DFT results

Q: What does DFT (PBEsol) give for a (100)-oriented VTaC₂ surface (C2/m, #12) (12.9 Å film)?
A: The N(E) within ~0.2 eV of E_F is 0.433 states/eV per atom.

Task: estimate the HSE06 hybrid DFT result for a neutral vacant O site (site 4 of 8) in Ag₂Te₃Mo₃O₁₆ (C2, #5) (24-atom cell, from the pure elements) (remark: doubtful: it includes the strain energy of another functional's geometry).
Answer: E_form 2.67 eV

Task: estimate the PET-MAD-S 1.6 (machine-learned potential) result for Li₂SrCaMg₂Si₂N₆ (C2, #5).
Answer: formation energy from the elements -1.20 eV atom⁻¹

Task: estimate the r2SCAN meta-GGA result for TaW5Au2 (P-4m2) (remark: doubtful).
Answer: mixing enthalpy with respect to Pm3̄n W₃Au and Pm3̄n Ta₃Au -7.058 meV/atom

Task: estimate the HSE06 hybrid DFT result for Pt substituting for Al (6-fold site) in sillimanite (Al2SiO5) (Pnma) (1 in 8).
Answer: energy of substitution 8.27 eV

Task: estimate the SOGGA result for a neutral vacant Sc site (12-fold site) in Sc₃Cu₆Ga₅ (C2/m, #12) (28-atom cell, from the pure elements) (remark: doubtful: it includes the strain energy of another functional's geometry).
Answer: E_form 3.18 eV

Q: What does DFT-LDA give for a (101̄0)-oriented PtPd₂Te₆ surface (R3̄, #148) (8.1 Å film)?
A: The theoretical energy gap is 0.00 eV.

Q: What does mBEEF give for the (111) surface of RaF2 (Fm-3m) (11.0 Å film) (remark: doubtful: it includes the strain energy of another functional's geometry)?
A: The specific surface energy is 0.31 J/m^2.

Q: What does DFT (PBEsol) give for Cd₃Zn₂Se₂Te₃ (R3m, #160) (remark: without LO-TO splitting)?
A: The top zone-centre optical mode is 217 cm^-1.

Q: What does HISS give for a (110)-oriented chalcopyrite MgSnSb₂ surface (9.2 Å film)?
A: The VBM depth below vacuum is 5.40 eV.

Task: estimate the rVV10 result for Mo-site Ta (site 1 of 2) in TiMo₂VS₈ (P3m1, #156) (1 in 6).
Answer: N(E) within ~0.4 eV of E_F 0.350 states/eV per atom, spin polarization near E_F -13.51 %, cell spin magnetic moment 2.651 μ_B and largest local spin magnetic moment μ_spin 0.840 μ_B

Q: What does BEEF-vdW give for N-site C in UN₂ (Fm3̄m, #225) (1 in 32)?
A: The energy of substitution is 3.20 eV.

Task: estimate the HISS+SOC result for a (001)-oriented RuSbAs surface (P2₁/c, #14) (11.4 Å film) (remark: doubtful: it includes the strain energy of another functional's geometry).
Answer: specific surface energy 2.18 J/m^2

Q: What does r2SCAN meta-GGA give for a (110)-oriented Rh₃PtAl₄ surface (P4/mmm, #123) (6.2 Å film)?
A: The specific surface energy is 1.89 J/m^2.

Q: What does HSE03 give for Ba5InAl5 (P-6m2)?
A: The N(E) within ~0.4 eV of E_F is 0.584 states/eV per atom.

Q: What does DFT (PBEsol) give for Mn₂Co₃Ge (P3̄m1, #164)?
A: The formation energy from the elements is -0.17 eV atom⁻¹.

Task: estimate the r2SCAN meta-GGA result for a neutral vacant Nb site in Nb₄NiGa (P4/mcc, #124) (24-atom cell, from the pure elements).
Answer: E_form 3.45 eV

Q: What does DFT (PBEsol) give for a (112̄0)-oriented TaNbC surface (P3m1, #156) (6.2 Å film)?
A: The theoretical energy gap is 0.00 eV.

Q: What does B3PW91 give for neutral interstitial Mg in MgCd₂Zn₂O₅ (Cm, #8) (30-atom cell)?
A: The theoretical widest gap in the density of states around E_F is 1.669 eV and the theoretical energy gap between occupied and unoccupied states is 1.669 eV.

Task: estimate the HSE06+D3 result for a two-dimensional crystal of MgSn₂O₃ (Pmm2, #25) (1 layer).
Answer: average nearest-neighbor distance 2.067 Å, thickness excluding van der Waals radii 2.415 Å, lattice parameter a 3.873 Å and b 11.35 Å

Q: What does r2SCAN meta-GGA give for a (010)-oriented Li₂TiO₃ surface (C2/c, #15) (4.3 Å film)?
A: The specific surface energy is 2.52 J/m^2.

Q: What does PBE0 give for Pb₃P₂Se₆ (P3̄, #147)?
A: The theoretical energy gap is 1.94 eV.

Q: What does r²SCAN+SOC give for a (100)-oriented TaVSi surface (P4/nmm, #129) (5.3 Å film)?
A: The N(E) within ~0.2 eV of E_F is 0.716 states/eV per atom.

Task: estimate the HSE06 hybrid DFT result for neutral interstitial Ca in Na₃Ca₂BiO₆ (Fddd, #70) (24-atom cell, from the pure elements) (remark: doubtful: it includes the strain energy of another functional's geometry).
Answer: E_form -1.74 eV